compound; system; method; new chlorine–zinc bond length in the product [Å]; new phosphorus–oxygen bond length in the product [Å]
bare (10-10) surface of wurtzite ZnO; ligand transfer O* + PCl3 → O-PCl2* + Cl*, which hands Cl to a top Zn atom (originally bonded to 3 O), 1.34 nm² slab cell; r2SCAN+rVV10; 2.29; 1.56